L12 MnPt3 (Pm-3m) by DFT (r2SCAN) → DOS within ~0.2 eV of E$_F$ 0.680 states/eV per atom, spin polarization P close to the Fermi level 16.08 %, maximum local spin moment 4.055 μ_B [lab value: ordered moment 3.64 μB (Cu3Au type, for Mn)]
PbSi$_2$ (C2/m) by DFT-PBE → DOS within ~0.2 eV of E$_F$ 0.095 states/eV per atom